Simulation summary

HgMnTe2 in P-3m1 by DFT (PBE) → calculated E$_{gap}$ 0.00 eV
NbVSi$_{2}$ in Immm, No. 71 by r2SCAN meta-GGA (remark: doubtful: it includes the strain energy of another functional's geometry) → ΔE$_{f}$ -0.29 eV/atom
ScNbO$_{4}$ in P2$_{1}$, No. 4 by MACE-MPA-0 (machine-learned potential) → mean atomic volume 11.3 Å³/atom
KCuVO$_{3}$ in C2/c, No. 15 by PBE+U → mean atomic volume 16.5 Å³/atom
ordered MoS$_{0.5}$Se$_{1.5}$ in P3m1, No. 156, +1.5% biaxial strain parallel to (0001), zero out-of-plane strain by SevenNet-0+D3(BJ) (machine-learned potential) → energy difference ΔE with respect to the unstrained lattice 6.335 meV per atom, direction-averaged in-plane stress σ$_{ip}$ (positive for tension) 3.378 GPa
w-BN, under uniaxial strain of -0.8% in the [11$\bar{2}$0] direction by DFT (PBE) → energy difference ΔE with respect to the unstrained lattice 1.116 meV per atom, uniaxial stress σ (positive in tension) -7.391 GPa
rock-salt AlN, +0.8% equibiaxial strain in (111) by PBE+D4 → calculated E$_{gap}$ 4.42 eV; vs measured: unstrained AlN (2H, P63mc): band gap 6.2 eV (300 K)
LiScZr2O6 in C2/m by r2SCAN meta-GGA (remark: doubtful) → electron effective mass m* 3.27 m_0
TaVS8 in P422 by PET-OMat-S (machine-learned potential) (remark: without LO-TO splitting) → highest-frequency Γ mode without LO–TO splitting 389 cm⁻¹
Sb$_{2}$IrCoO$_{6}$ in P4mm, No. 99 by DFT-LDA → magnetic moment per atom 0.21 Bohr magnetons per atom
ordered Si$_{0.5}$Ge$_{0.25}$Sn$_{0.25}$ in Pmm2, No. 25 by PBE0 → calculated lowest direct band-gap energy E$_{dir}$ 1.552 eV
RbLiMn$_{3}$O$_{6}$ in C2, No. 5 by r2SCAN+rVV10 → calculated E$_{gap}$ 0.19 eV
ordered Sn$_{0.5}$Ge$_{0.25}$Si$_{0.25}$ in P$\bar{4}$m2, No. 115 by PBE+D3 (remark: doubtful) → elastic modulus C$_{44}$ 37.58 GPa, ν$_{H}$ 0.251, estimated Vickers hardness (empirical correlation) 4.490 GPa, longitudinal wave velocity of the polycrystalline aggregate 4.283 km/s, v$_{t}$ (polycrystal) 2.469 km/s, Debye temperature derived from elastic moduli 266.3 K
ordered GaSb$_{0.25}$As$_{0.75}$ in P$\bar{4}$3m, No. 215 by GFN1-xTB (tight binding) → bulk modulus K 57 GPa
Sc$_{2}$GeSiO$_{7}$ in C2/m, No. 12, ordered C2/m structure with 100% unlike-atom pairs by PBE0 (remark: doubtful: it includes the strain energy of another functional's geometry) → energy relative to the ordered Cm structure 0.921 meV per atom
Sn$_{7}$Si$_{5}$ in P3m1, No. 156 by r2SCAN meta-GGA → density of states within about 0.4 eV of the Fermi energy 0.108 states/eV per atom